DFT results

* GaLiS2(110) surface (space group Pna21), slab thickness = 10.1 Å: DFT-PBEsol mean NN distance 2.266 angstrom, vertical distance between the film's topmost and bottommost nuclei 10.15 angstrom, minimum interatomic distance 2.169 angstrom